{"formula": "Pb3ZrHfSnO9", "sg": "Cm", "xc": "B3LYP", "calculated bandgap energy [eV]": 4.65}
{"formula": "intermetallic PdZn(11-20) slab", "sg": "R-3m", "case": "4.2 Å film", "xc": "DFT (PBE)", "calculated bandgap energy [eV]": 0.00}
{"formula": "AlGaCl6 (aluminum gallium chloride)", "sg": "C2", "xc": "PBE0@PBE", "calculated bandgap energy [eV]": 5.86}
{"formula": "Ti2O (dititanium oxide)", "case": "thin (10-10)-oriented layer, about 10 Å thick, with Ag for the outermost Ti", "xc": "HSE06 hybrid DFT", "calculated bandgap energy [eV]": 0.00}
{"formula": "Ba2ZnAsBi", "sg": "Ima2", "xc": "PBE0@PBE", "calculated bandgap energy [eV]": 1.46}
{"formula": "LaCuOS (lanthanum copper oxysulfide)", "sg": "P4/nmm", "case": "(100) surface, 7.9 Å film", "xc": "r2SCAN meta-GGA", "calculated bandgap energy [eV]": 1.86, "observed": "bulk LaCuOS (ZrCuSiAs type, P4/nmm): band gap 3.1 eV (direct)"}
{"formula": "Ba2TeS", "sg": "P4/mmm", "xc": "PBE0@PBE", "calculated bandgap energy [eV]": 3.05}
{"formula": "ZrS (zirconium monosulfide)", "case": "thin (110)-oriented layer, about 8 Å thick", "xc": "DFT (PBE)", "calculated bandgap energy [eV]": 0.00}